compound  symmetry  system  functional  remark  result
YAg2  I4/mmm  -  r2SCAN+rVV10  -  calculated density 8.08 g/cm³; cohesive energy per atom 3.87 eV atom⁻¹; electronic density of states at the Fermi level N(E_F) 0.379 per eV per atom
V2Sb  P4/nmm  -  r²SCAN  -  atomic volume 18 Å^3/atom
Ba2NiUO6  Fm-3m, cubic  (110) surface  r2SCAN+U  -  H adsorption energy at an anion site -0.71 eV
ZrAuZn4  P6/mmm  (0001) surface  RPBE  -  adsorption energy of atomic oxygen at the GGA-RPBE level 0.39 eV; RPBE-calculated adsorption energy E_ads for CO -0.76 eV; difference in adsorption energy (O minus CO) calculated with the RPBE functional 1.15 eV
CuBe3S4  I-42m, tetragonal  -  r²SCAN  -  shear modulus of elasticity 35 GPa; E-modulus 94 GPa
BiInO3  Pna2_1, orthorhombic  (100) surface  r2SCAN+rVV10  -  surface energy γ 1.1 J m-2
HfTaRe  Imma, orthorhombic  (011) surface  r²SCAN  -  surface energy γ 3.1 J m-2
Ho4Tl5  P6_3/mcm, hexagonal  neutral vacancy on the thallium sublattice (VTl)  r²SCAN  4f moments left out  net moment change per monovacancy (ΔM_vac) 0.00 μB
ScHf  P-6m2, hexagonal  -  GGA-PBEsol  -  magnetic moment 0.0 μ_B/atom
SrCa2P2  P-3m1  -  r²SCAN  -  shear modulus of elasticity 25 GPa; E-modulus 63 GPa
LuWO4  P2/c, monoclinic  -  r2SCAN+U+rVV10  -  maximum atomic magnetic moment μ_max 0.39 μB; volume magnetization μ_0M 0.00 T; lowest energy among non-FM spin configurations, referenced to FM -2 meV per magnetic atom
Ba3In2O5Te  P4/mmm, tetragonal  -  r²SCAN  -  shear modulus of elasticity 40 GPa; E-modulus 103 GPa
ZrNb2Fe9  P3m1, trigonal  -  r²SCAN  -  maximum atomic magnetic moment μ_max 3.16 μB; volume magnetization μ_0M 1.45 T; magnitude of the spin polarization at the Fermi level 30 %; lowest energy among non-FM spin configurations, referenced to FM 4 meV per magnetic atom
Mg3Zr5C  P63/mcm  -  r²SCAN  -  calculated density 4.85 g/cm³; cohesive energy per atom 4.67 eV atom⁻¹; electronic density of states at the Fermi level N(E_F) 0.636 per eV per atom
Fe2Co3Si  P-3m1, trigonal  elements: metals  r²SCAN  -  ΔE for the lowest-energy site swap of two unlike atoms 0.32 eV
Ca2CrO4  Pnma, orthorhombic  -  r2SCAN+U  the magnetic order is undecided  maximum atomic magnetic moment μ_max 1.51 μB; volume magnetization μ_0M 0.23 T; lowest energy among non-FM spin configurations, referenced to FM 0.0 meV per magnetic atom